First-principles data

Within rSCAN, intermetallic MoTa₃ [Immm] (8 GPa) is found to have a density of states within about 0.2 eV of the Fermi level of 0.865 states/eV per atom and a mean Fermi velocity of 5.023 10⁵ m/s.

the sodium beryllium arsenide NaBe₄As₃ [P4/mmm] was studied in GAM, where its lowest optical phonon at the zone centre (negative if imaginary) equals -27.29 cm⁻¹.

the calcium lead gallium oxide Ca₃PbGa₄O₁₀ [P1] was studied in DFT (r2SCAN), where its bulk modulus equals 139 GPa.

intermetallic SrCa₂LaIr [P4/mmm] was studied in hybrid DFT (HSE06) (remark: without LO-TO splitting), where its highest zone-center phonon equals 198 cm⁻¹.